Calculated properties

r2SCAN+rVV10 gives the band of the rock of GeH3 bonded to Si (mixed with the motion of the slab's own bonds; 2 modes per cell) at the reacting site after the step GeH4(g) → GeH3* + H* (at two bonded surface atoms (bare Si and bare Si)) on (110)-oriented silicon with hydrogen surface termination outside the reaction site (computational cell 1.3 nm² in area) (remark: not checked against measurements; this method's intensities are noisy on Si and Ge, and weak ones by twofold or more; the product may have lower forms) an integrated IR absorption intensity per cell, polarised along the surface normal of 1.5 km/mol.